{"formula": "the aqueous cleavage of the Si-N bond of Si(NH2)2(OH)-NH2 (a cluster model of silicon nitride) by water (helped by NH3)", "case": "3 further explicit waters, etchant at 1 mol/L, direct path with no adduct", "xc": "DLPNO-CCSD(T)/CBS//B3LYP-D4 plus ωB97M-V/SMD solvation", "remark": "this method missed its lab check; ωB97M-V's Si-N barriers are far below those from measured etch rates", "Gibbs energy barrier at 25 °C (largest rise from the reactants or any minimum reached first) [kJ/mol]": 65.6, "log10 of the Eyring rate per bond in s⁻¹ (25 °C, 1 mol/L of etchant)": 1.3}